crystal & space group & case & theory & remark & result & measured \\
\hline
Sc$_2$AuGaTe$_5$ & P3m1 & neutral native Au interstitial, 36-atom cell, from the pure elements & DFT (PBE) & doubtful: it includes the strain energy of another functional's geometry & ΔE$_f$ 0.49 eV & - \\
HfZrGe2O8 & I-4 & neutral Li interstitial, 24-atom cell & r2SCAN+rVV10 & - & calculated max. energy gap near E$_F$ 4.432 eV; calculated energy gap between occupied and unoccupied states 0.000 eV & - \\
PtAl & P4/mmm & - & DFT (PBEsol) & - & density of states N(E) averaged over approximately E$_F$ ± 0.2 eV 0.328 states/eV per atom; avg. Fermi velocity v$_F$ 9.360 10⁵ m/s & - \\
(10$\bar{1}$0) dhcp Al surface & P6$_3$/mmc & 12.4 Å film & DFT-LDA & doubtful & density of states N(E) averaged over approximately E$_F$ ± 0.2 eV 0.363 states/eV per atom & - \\
In & Im-3m & (111) surface, 15.1 Å film & DFT (PBEsol) & doubtful & specific surface energy 0.40 J m⁻² & In (I4/mmm): mean surface energy 0.6 J/m² \\
(001) MnP-type NiSi surface & - & 8.4 Å film & DFT (PBE) & - & workfunction 4.53 eV & NiSi (Pnma): work function 4.82 eV \\
(010) ordered Ga$_{0.75}$In$_{0.25}$N surface & Cm & 5.0 Å film & HSE06@PBE & - & ionization potential (IP) 6.25 eV & - \\
ZrSnSe$_3$S & - & freestanding sheet & DFT (PBEsol) & - & workfunction 6.00 eV & - \\
ScZnAlO4 & R3m & - & DFT (PBEsol) & without LO-TO splitting & highest-frequency Γ mode without LO–TO splitting 777 cm-1 & - \\
Na$_3$VO$_4$ & I$\bar{4}$2m & neutral O monovacancy, under +2.4% of biaxial strain in the (001) plane, 32-atom cell, from the pure elements & r2SCAN meta-GGA & doubtful: it includes the strain energy of another functional's geometry & ΔE$_f$ 5.24 eV & - \\
ordered Ge$_{0.5}$Si$_{0.5}$O$_2$ & P2$_1$/c & neutral O monovacancy (next to 1 Ge and 2 Si), 36-atom cell & PBE0@PBE & - & calculated max. energy gap near E$_F$ 4.720 eV; calculated energy gap between occupied and unoccupied states 4.720 eV & - \\
(100) ordered Hf$_{0.5}$Zr$_{0.5}$O$_2$ surface & I$\bar{4}$m2 & 8.0 Å film & HSE06@PBE & - & electron affinity 2.05 eV & - \\
GaAl3As3Bi & R3m & - & PET-OMat-S (machine-learned potential) & - & cell volume per atom 25.9 Å³ per atom & - \\
Mg$_7$Ge$_7$C$_2$N$_{12}$ & P$\bar{1}$ & middle pair & DFT (PBEsol) & - & E(pair) − E(isolated defects) -0.362 eV & - \\
hexagonal La2O3 & P-3m1 & neutral O vacancy (4-fold site), 30-atom cell, La-rich & DFT-LDA & doubtful: it includes the strain energy of another functional's geometry & ΔE$_f$ 0.85 eV & - \\
ordered Ta$_{0.5}$Nb$_{0.5}$WS$_4$ & P1 & - & revPBE & doubtful & density of states N(E) averaged over approximately E$_F$ ± 0.4 eV 0.407 states/eV per atom & - \\